Calculated properties

## Cs2RbMn2F9 (P63/mmc)
PBE+U results
volume: 19.1 Å³/atom

## Al4Sb3As (P-43m)
DFT-PBEsol results
volume: 27.5 Å³/atom